First-principles data

| formula | space group | case | functional | result |
|---|---|---|---|---|
| LaOs2B2 | Fddd | (101) surface | r²SCAN | work function φ 3.8 eV |
| orthorhombic In₆Ir₃Te | Fmm2 | - | r²SCAN | heat of formation -0.3 eV atom⁻¹ |
| (010) orthorhombic AsInSe₂Zn₂ surface | Imm2 | - | r2SCAN+rVV10 | specific surface energy 0.5 J/m² |
| monoclinic C₉GaRbTe₂ | P2₁/c | - | r2SCAN+rVV10 | heat of formation -0.2 eV atom⁻¹ |
| tetragonal BaCd₂N₄W | I-42m | - | r²SCAN | density 7.63 g/cc; energy above the convex hull of competing phases 57 meV/atom; cohesive energy 4.38 eV atom⁻¹ |
| monoclinic O₁₄Pd₂Pr₃SmSn₂ | C2/m | - | r²SCAN | V/N 13 Å3/atom |
| trigonal Co₃Cu₈Ni | P3m1 | - | r²SCAN | V/N 11 Å3/atom |
| (001) monoclinic KVO₂(SO₄)·3H₂O surface | P2₁ | - | r2SCAN+rVV10 | electron affinity at the semilocal level 4.38 eV; ionization energy (IE) calculated with a semilocal XC functional 7.65 eV |